First-principles data

Q: What does transition-state theory on r2SCAN+rVV10 (no better than guessing on published processes) give for the initial uptake of tricarbonyl(trimethylenemethane)ruthenium after the inhibitor (dimethylamino)trimethylsilane (100 Pa; a layer with a one-molecule gap in each cell wherever it stays) on Si(100)-(2×1), with one H on each dimer atom versus amorphous SiO2 with 4.1 OH per nm² (precursor at 10 Pa) (remark: this method missed its lab check on sticking probabilities; first steps on ideal surfaces, not a film's selectivity; one patch of a glass that a learned potential made; the limits are for a further step that takes 1 s or no time; the reference surface relaxed to a lower form; the slab has a lower form; this approach missed its lab check on selectivity; uptake on H-terminated Si is rough; uptake on SiO2 is rough)?
A: The lower limit of log10 of the uptake rate on H-terminated Si over that on SiO2 (250 °C) is 0.7 and the upper limit of log10 of the uptake rate on H-terminated Si over that on SiO2 (250 °C) is 2.5.